First-principles data

## Sr4Fe2WMoO12 (space group P-1, No. 2)
r²SCAN+U results
Mo quadrupolar coupling magnitude: 5.18 MHz
highest ν_NQR(Mo): 1.51 MHz

## AcMgIO6 (space group P312)
r²SCAN results
O quadrupolar coupling magnitude: 8.70 MHz
highest ν_NQR(O): 2.61 MHz

## BaTiSeS2 (space group C2221, No. 20)
r²SCAN results
Ti quadrupolar coupling magnitude: 20.3 MHz
highest ν_NQR(Ti): 4.19 MHz
principal EFG component V_zz at the Se site: -9.45 ×10²¹ V/m²
(V_xx − V_yy)/V_zz at the Se site: 0.37
principal EFG component V_zz at the S site: 3.77 ×10²¹ V/m²
(V_xx − V_yy)/V_zz at the S site: 0.11

## NiCoAs2S2 (space group P21)
r²SCAN results
Co quadrupolar coupling magnitude: 22.2 MHz
highest ν_NQR(Co): 4.75 MHz

## RbNiTc2O8 (space group C2/m, No. 12)
r²SCAN+U results
Ni quadrupolar coupling magnitude: 4.93 MHz
highest ν_NQR(Ni): 2.53 MHz
principal EFG component V_zz at the Tc site: 7.66 ×10²¹ V/m²
(V_xx − V_yy)/V_zz at the Tc site: 0.55
Tc quadrupolar coupling magnitude: 23.9 MHz
highest ν_NQR(Tc): 3.88 MHz

## MnGa2F6 (space group C2/c, No. 15)
r²SCAN+U results
Ga quadrupolar coupling magnitude: 50.6 MHz
highest ν_NQR(Ga): 25.5 MHz

## NbV2Sb (space group Ama2, No. 40)
r²SCAN results
Sb quadrupolar coupling magnitude: 40.2 MHz
highest ν_NQR(Sb): 12.0 MHz

## BaAuScTe3 (space group Pnma)
r²SCAN+rVV10 results
Sc quadrupolar coupling magnitude: 8.56 MHz
highest ν_NQR(Sc): 1.82 MHz

## manganese(II) bromide (space group R-3m, No. 166)
r²SCAN+U+rVV10 results
Br quadrupolar coupling magnitude: 24.3 MHz
highest ν_NQR(Br): 12.2 MHz

## Ni2CuZn8 (space group C2/m)
r²SCAN results
Cu quadrupolar coupling magnitude: 7.14 MHz
highest ν_NQR(Cu): 3.78 MHz

## LaCoF7 (space group P21/c, No. 14)
r²SCAN+U results
Co quadrupolar coupling magnitude: 139 MHz
highest ν_NQR(Co): 29.4 MHz

## Mg2Ag3Al (space group Cmcm, No. 63)
r²SCAN results
Al quadrupolar coupling magnitude: 0.244 MHz
highest ν_NQR(Al): 0.070 MHz

## C18H20N2NiO4 (space group P-1, No. 2)
r²SCAN+rVV10 results
Ni quadrupolar coupling magnitude: 77.6 MHz
highest ν_NQR(Ni): 39.4 MHz

## Sc2Ni2In (space group Cmmm, No. 65)
r²SCAN results
Ni quadrupolar coupling magnitude: 23.6 MHz
highest ν_NQR(Ni): 13.1 MHz
principal EFG component V_zz at the In site: -16.7 ×10²¹ V/m²
(V_xx − V_yy)/V_zz at the In site: 0.16
In quadrupolar coupling magnitude: 312 MHz
highest ν_NQR(In): 51.9 MHz

## Nb2V3As2 (space group C2/m, No. 12)
r²SCAN results
As quadrupolar coupling magnitude: 37.0 MHz
highest ν_NQR(As): 18.7 MHz

## Zr2CoCu (space group Amm2)
r²SCAN results
Cu quadrupolar coupling magnitude: 28.8 MHz
highest ν_NQR(Cu): 14.4 MHz